Simulation summary

| Compound | Symmetry | System | Functional | E$_{vac}$ − E$_F$ [eV] |
|---|---|---|---|---|
| V3PN | Cmcm | (130) surface | DFT-r2SCAN | 4.08 |